{"compound": "isolated slab with 8 metal-atom layers built from bulk ferroelectric Pca21 ZrO2 in the (100) orientation", "system": "polar along c, each face carrying 2 H2O per 26 Å² surface cell", "method": "LDA on r²SCAN+rVV10 geometries", "remark": "not checked against measurements", "total energy referenced to the bulk monoclinic (P21/c) crystal and isolated H2O molecules at T = 0 K [meV per cation]": -55.9, "parent bulk phase energy with the monoclinic (P21/c) bulk set to zero [meV per cation]": 40.1}
{"compound": "β-Si3N4", "space_group": "P63/m, #176", "system": "Mg–O complex (Mg_Si–O_i), minimum-energy configuration at every charge state", "method": "DFT-HSE06", "remark": "not checked against measurements", "Ω_rel for q = -2 with EF at the valence-band maximum [Å3]": 11.2, "trace of the relaxation volume tensor for q = -2, EF at the CBM [Å3]": 6.8, "biaxial strain coefficient of the formation energy ((001) plane, tensile strain positive) in charge state -2, Fermi energy at the valence-band maximum [meV/%]": -165, "strain derivative of the defect formation energy for uniaxial stress along [100] (tensile strain positive), charge state -2, EF at the VBM, minimum over defect orientations [meV/%]": -135, "max. dE_f/dε over orientations (uniaxial stress ∥ [100], tensile ε > 0, q = -2, EF = E_VBM) [meV/%]": 30}
{"compound": "amorphous oxide with a metal composition of In:Ga:Zn = 4:1:1", "system": "O atom (neighbours In at 2.08 Å (which has 5 O), In at 2.16 Å (6 O), In at 2.17 Å (6 O), In at 2.50 Å (6 O)), melt-quench model no. 2, without defects", "method": "HSE06 ΔSCF on r²SCAN geometries", "remark": "not checked against measurements; a learned potential made the glass", "oxygen 1s core-level binding energy minus its mean value in the film without defects [eV]": -0.32}
{"compound": "surface reaction Al(CH3)F_ads → Al(CH3)_ads + F_ads on single-crystal Mo(321)", "method": "rev-vdW-DF2", "aluminum-fluorine distance in the activated complex (bond being broken) [Å]": 2.14, "imaginary frequency of the transition state (magnitude, rigid slab) [cm^-1]": 45, "net Bader charge on the adsorbate in the activated complex [e]": -0.13, "zero-point energy correction to the forward activation energy [eV]": -0.01}
{"compound": "a-InGaZnO4 (low density, 5.53 g/cc)", "system": "O atom (bonded to 1 In and 3 Zn; 3.67 Å from the defect) at interstitial H (charge -1; as a hydroxyl; nearest metals In at 2.5 Å, Ga at 2.5 Å, Ga at 2.6 Å, Zn at 2.6 Å and In at 3.1 Å)", "method": "LAK on r²SCAN geometries", "remark": "such values missed their lab check; a learned potential made the glass; metals trap two of the electrons, and in HSE06 such forms are almost never as stable as charge +1; includes a lasting rearrangement of the glass", "NQCC C_Q for ¹⁷O [MHz]": 2.47}
{"compound": "P42/nmc tetragonal ZrO2:(Gd,F), Gd on 12.5% of cation sites, F on 6.25% of anion sites", "system": "zero external stress, random alloy modelled by one Zr28Gd4O60F4 SQS", "method": "r²SCAN+rVV10", "remark": "not checked against measurements", "smallest pseudocubic lattice constant [Å]": 5.140, "length of the middle pseudocubic axis [Å]": 5.141, "maximum pseudocubic lattice parameter [Å]": 5.232}
{"compound": "reaction [AgCl(H2O)3] ⇌ [AgCl(OH)]⁻ + 2 H2O + H⁺ in aqueous solution", "method": "PBE0-D3(BJ)/SMD//B3LYP-D4 with 12 explicit outer waters", "remark": "the same calculation in ωB97M-V/SMD missed its lab check; the method's mean absolute error on like measurements is 2.2 log units", "acid dissociation exponent at 25 °C": 8.6}
{"compound": "the product complex of the gas-phase ligand exchange ScBr3 + AlI3 → ScBr2I + AlBrI2", "system": "singlet", "method": "ωB97X-D3(BJ)", "aluminum–bromine distance for the bond that the reaction forms [Å]": 2.41, "Al-Br Mayer bond order (bond formed by the reaction)": 0.68}